According to one-shot HSE06 on r2SCAN+rVV10 orbitals and geometries, a free-standing (111) film of 6 cation layers cut from polar orthorhombic (Pca21) Hf0.5Zr0.5O2 (polar axis c, Hf and Zr in alternate planes, 1×2 cell, with 2 × (OH⁻ added on the positive face and H⁺ added on the negative face), doped with 2 Y for Hf and 1 O vacancy per 91 Å² cell, dopants in the outermost cation layer at the polarization's positive face) (remark: not checked against measurements; includes a lasting rearrangement of the host) has a dopant formation energy with bixbyite Y₂O₃ as source and monoclinic HfO₂ as sink of -1.134 eV per Y.